First-principles data

r2SCAN with HSE06 band edges gives the Va(Zn) defect in Ba3ZnON2 (P4/mmm) a no. of unpaired electrons for defect charge +3 of 1 and a no. of unpaired electrons for defect charge +2 of 2.
HSE06 predicts that a chemically disordered alloy of Cu2ZnGe0.5Sn0.5S4 (I-42m) has a theoretical Eg bowing factor of 0.10 eV.
HSE06 gives the (11-20) surface of K6CdO4 (P63mc) (ending in K (out of KO) over O (out of KO) and K, from the bulk band edges) an ionization potential of 2.6 eV.
HSE06 gives a C(O)-Sn(Ga) pair in monoclinic gallium oxide a (−1/+1) level relative to the valence band maximum of 3.17 eV and a (−1/+1) level's depth below the conduction band minimum of 1.01 eV.